Cs2CoSiO4 in Cmc21 by r²SCAN+U -> density 4.66 g/cm³, energy above competing phases -28 meV/atom
GdHg2In5 in I4/mmm by r²SCAN -> density 9.35 g/cm³, energy above competing phases 67 meV/atom, cohesive energy 2.33 eV/atom, states at Fermi level 0.45 per eV per atom
LiMoO2 in Pmmn by r²SCAN+U -> density 5.47 g/cm³, energy above competing phases 30 meV/atom
ThV2Si2C in P4/mmm by r²SCAN -> density 7.36 g/cm³, energy above competing phases -38 meV/atom, cohesive energy 6.08 eV/atom, states at Fermi level 0.54 per eV per atom